Task: estimate the r2SCAN meta-GGA result for Ba2Ge3Pd (P6/mmm).
Answer: volume 27.2 Å³ per atom

Q: What does r2SCAN meta-GGA give for Ag3Au5In (C2/m)?
A: The volume is 17.8 Å³ per atom.

Q: What does r2SCAN meta-GGA give for CsSc3Zr4N8 (P3m1)?
A: The volume is 13.1 Å³ per atom.

Q: What does r2SCAN meta-GGA give for As7GeSi8V8 (P4mm)?
A: The volume is 14.2 Å³ per atom.

Task: estimate the r2SCAN meta-GGA result for Ba2KNbO6 (C2/c).
Answer: volume 19.1 Å³ per atom

Task: estimate the r2SCAN meta-GGA result for YTcSi2 (Cmcm).
Answer: volume 18.3 Å³ per atom

Task: estimate the HSE06 hybrid DFT result for Cu2KO4P (I4/mcm).
Answer: volume 16.8 Å³ per atom

Task: estimate the r2SCAN meta-GGA result for SiB144O23 (P3m1) (no spin).
Answer: volume 7.4 Å³ per atom